DFT results

According to ωB97M-V//r²SCAN+rVV10, the reaction O-[C4H12NSi]* + Ti(NMe2)4 → O-Ti(NMe2)3* + [C4H12NSi]NMe2 (Ti(NMe2)4 = tetrakis(dimethylamido)titanium) at a full inhibitor layer of bis(dimethylamino)dimethylsilane (bound by SiMe2(NMe2)2 + H* → SiC4H12N* + C2H7N; 2.1 per nm²) on amorphous SiO2 with 4.1 OH/nm² (in-plane cell area 1.45 nm²) (remark: not checked against measurements; an unconfirmed saddle; one patch of a glass that a learned potential made; the slab has a lower form) has a transition-state energy referenced to the reactants at infinite separation of 1.33 eV and an ETS − EIS, with the adsorbed state as initial state (IS) of 2.12 eV. At the r²SCAN+rVV10 level, the reaction MoOCl4 → MoOCl3* + Cl* at a full inhibitor layer of (dimethylamino)trimethylsilane (bound by SiMe3(NMe2) → SiC5H14N* + ½ H2; 2.0 per nm²), less one molecule per cell, on W (110), bare (in-plane cell area 1.48 nm²) (remark: not checked against measurements) shows a transition-state energy referenced to the reactants at infinite separation of -6.81 eV and a ΔEr for forming the adsorbed products from the non-interacting reactants of -7.30 eV.